Simulation summary

formula, symmetry, case, method, result
trigonal InScN2, P3m1, P = 6 GPa, GLLB-SC, computed minimum direct band gap 2.701 eV
trigonal Ga3AlIn2N6, P31m, -, GFN1-xTB (tight binding), elastic stiffness c44 33.86 GPa; Poisson's ratio (Voigt–Reuss–Hill average) 0.301; Vickers hardness HV from an empirical formula 6.300 GPa; longitudinal sound velocity vl (polycrystalline) 5.208 km/s; vt (polycrystal) 2.779 km/s; elastic Debye temperature θD 382.7 K